Computed values

* TiSn2Ba3O9 [#123], -0.8% biaxial strain in the (100) plane: r2SCAN meta-GGA strain energy 2.111 meV atom⁻¹, mean in-plane stress σ∥ (positive = tensile) -2.788 GPa
* cubic perovskite PbCsF3, +0.5% uniaxial strain along [111]: DFT (PBE) strain energy 0.017 meV atom⁻¹, axial stress under uniaxial loading (tensile positive) 0.153 GPa
* B27 TiSi, +1.5% uniaxial strain along [100]: PET-MAD-S 1.6 (machine-learned potential) strain energy 1.750 meV atom⁻¹, axial stress under uniaxial loading (tensile positive) 2.561 GPa
* MoWS3Te [#44], -0.75% biaxial strain in the (010) plane: MACE-MPA-0+D3(BJ) (machine-learned potential) strain energy 1.775 meV atom⁻¹, mean in-plane stress σ∥ (positive = tensile) -1.972 GPa
* In3Al3N4As2 [P3m1], -0.75% biaxial strain in the (0001) plane: MACE-MPA-0 (machine-learned potential) strain energy 0.978 meV atom⁻¹, mean in-plane stress σ∥ (positive = tensile) -1.236 GPa
* Sn2GeSeTe2 [#164], -1.5% biaxial strain in the (10-10) plane: AM05 strain energy 3.628 meV atom⁻¹, mean in-plane stress σ∥ (positive = tensile) -1.410 GPa
* BaGeF6 [R-3m], +2.4% biaxial strain in the (0001) plane: WC strain energy 4.956 meV atom⁻¹, mean in-plane stress σ∥ (positive = tensile) 2.154 GPa
* bunsenite (NiO), +2.4% biaxial strain in the (001) plane: MACE-MPA-0 (machine-learned potential) (remark: not the ground state) strain energy 12.78 meV atom⁻¹, mean in-plane stress σ∥ (positive = tensile) 8.625 GPa
* MoSeS [#164], -1.6% biaxial strain in the (0001) plane: PET-OMat-S+D3(BJ) (machine-learned potential) strain energy 7.154 meV atom⁻¹, mean in-plane stress σ∥ (positive = tensile) -3.975 GPa
* PdSr2O3 [#71], -0.75% biaxial strain in the (100) plane: r2SCAN meta-GGA strain energy 1.855 meV atom⁻¹, mean in-plane stress σ∥ (positive = tensile) -2.416 GPa
* L12 NiFe3, -3.6% biaxial strain in the (111) plane, other dimensions held: EAM (force field) strain energy 60.74 meV atom⁻¹, mean in-plane stress σ∥ (positive = tensile) -30.29 GPa
* Nb2WMoS8 [Cm], -1.5% uniaxial strain along [001]: DFT-LDA strain energy 2.485 meV atom⁻¹, axial stress under uniaxial loading (tensile positive) -3.088 GPa
* MgCaF4 [#65], +3.6% uniaxial strain along [100]: DFT (PBE) strain energy 6.170 meV atom⁻¹, axial stress under uniaxial loading (tensile positive) 4.356 GPa
* PtNiFe2B4 [#6], -1% biaxial strain in the (001) plane: SevenNet-l3i5 (machine-learned potential) strain energy 2.182 meV atom⁻¹, mean in-plane stress σ∥ (positive = tensile) -3.909 GPa
* ordered WS0.25Se1.75 [#8], +3% uniaxial strain along [100], other dimensions held: r²SCAN+rVV10 strain energy 2.027 meV atom⁻¹, axial stress under uniaxial loading (tensile positive) 1.047 GPa
* CsCl-type RbI, +2% biaxial strain in the (001) plane: RPBE strain energy 2.702 meV atom⁻¹, mean in-plane stress σ∥ (positive = tensile) 0.415 GPa